DFT results

| compound | space group | system | functional | remark | result |
|---|---|---|---|---|---|
| ordered Sc0.25Ga0.25Al0.5N | P3m1 | - | PET-OMat-S (machine-learned potential) | - | formation energy -1.22 eV/atom |
| ZnSn2GeO4 | Cm | - | GGA-PBEsol | doubtful: it includes the strain energy of another functional's geometry | formation energy -1.08 eV/atom |
| SrLaGaO4 (strontium lanthanum gallate) | I4mm | - | GGA-PBE | - | volume 13.8 Å³/atom |
| PbSi5C6 | P3m1 | - | GLLB-SC | - | hole mass (harmonic mean over directions) 0.507 m_e |
| MoSn3S8 | R-3m | -2.4% biaxial strain in the (11-20) plane | rev-vdW-DF2 | - | theoretical band gap 0.00 eV |
| cubic cesium thallium trichloride | Fm-3m | +3% [111] uniaxial strain | LDA | doubtful | shortest distance from Cs to its first shell of neighbours 3.714 Å; longest distance from Cs to its first shell of neighbours 4.062 Å |
| K6NBr3 | Fm-3m | lattice fixed to that of K6NI3 | r2SCANh | - | theoretical band gap 0.51 eV |
| CsKHfF6 | P3m1 | - | WC | - | bulk modulus 28 GPa |
| SnZnO2 | P3m1 | 12 GPa | PET-OMat-S (machine-learned potential) | - | volume 13.6 Å³/atom |
| Mn2GaB | Pmn2_1 | - | MACE-MPA-0 (machine-learned potential) | - | formation energy -0.09 eV/atom |
| chalcopyrite CuInSe2 | I-42d | +2% biaxial strain in the (001) plane | SevenNet-l3i5 (machine-learned potential) | - | energy relative to the unstrained cell 3.425 meV/atom; mean in-plane stress, positive in tension 1.064 GPa |
| Sn5Ge7Si4 | P3m1 | - | PET-OMAD-S (machine-learned potential) | - | elastic constant C44 24.47 GPa |
| Li2MgSn | Fm-3m | - | MS2 | - | density of states within about 0.2 eV of the Fermi level 0.223 states/eV per atom; mean Fermi velocity 8.181 10⁵ m/s |
| ordered In0.875Al0.125As | Pmm2 | (001) plane strained biaxially by +3% | WC | - | energy relative to the unstrained cell 10.58 meV/atom; mean in-plane stress, positive in tension 2.001 GPa |
| Mn2SbPSe6 | - | atomically thin sheet | r²SCAN | - | largest spin moment on one atom 3.925 μB |
| CdZnTe2 | P-4m2 | - | PET-MAD-S 1.6 (machine-learned potential) | - | volume 31.7 Å³/atom |
| WTaS2Se2 | P-6m2 | - | r²SCAN | doubtful: it includes the strain energy of another functional's geometry | formation energy -0.84 eV/atom |
| CoCuSi2 | Pmc2_1 | (001) plane strained biaxially by -1% | GGA-PBEsol | - | longest distance from Si to its first shell of neighbours 2.624 Å; strain normal to the (001) plane 0.852 % |
| ZnAlPS | R3m | - | HSE06@PBE | - | theoretical band gap 2.99 eV |
| TaNbN2 | P-6m2 | +2% uniaxial strain along [0001] | GGA-PBE | - | volume 11.1 Å³/atom |
| Cd2SeSO6 | Pm | - | HSE06@PBE | - | theoretical smallest direct gap 4.679 eV |
| IrCo5 | Amm2 | - | GGA-PBE | - | longest distance from Co to its first shell of neighbours 2.633 Å |
| Cd2SSe | P3m1 | on the lattice of Hg2SSe | GGA-PBE | - | bulk modulus 41 GPa |
| PdPtSi2 | P2_1/m | - | GGA-PBE | - | volume 15.2 Å³/atom |